formula & space group & system & method & result \\
\hline
KMgH3 & Pm-3m & -2.25% uniaxial strain along [111] & PBEsol on HSE06 bands with spin–orbit coupling & electron mobility at 300 K (mean over directions) 975.3 cm²/(V s); electron mobility at 300 K (along the stress) 1035 cm²/(V s); electron mobility at 300 K (across the stress, on average) 945.6 cm²/(V s); hole mobility at 300 K (mean over directions) 220.2 cm²/(V s); hole mobility at 300 K (along the stress) 229.0 cm²/(V s); hole mobility at 300 K (across the stress, on average) 215.7 cm²/(V s) \\
beta-Mg$_3$As$_2$ & - & - & PBEsol & elastic constant C33 94.20 GPa; elastic constant C44 27.04 GPa; Poisson's ratio (Hill average) 0.302; longitudinal speed of sound in a polycrystal 5.094 km/s; transverse speed of sound in a polycrystal 2.713 km/s; elastic Debye temperature 327.0 K \\